First-principles data

crystal	case	functional	remark	stable defect charge at E_F − E_V = 0, with E_V that of a-Si3N4 [e]	most stable charge state when E_F lies at the CBM of a-Si3N4 [e]
Si dangling bond (backed by two N and one O) with As in place of the Si near the interface of SiO2 on Si3N4	within non-crystalline Si3N4, 0.7 Å from interface no. 2	hybrid DFT (HSE06)	one site in one model; shallow levels aren't counted	0.00	-2